Simulation summary

Nb4N3 (I4/mmm), interstitial H, most stable site, H next to 6 Nb | r2SCAN (remark: rough, from a coarse k-mesh) | relaxation volume: 0.8 Å³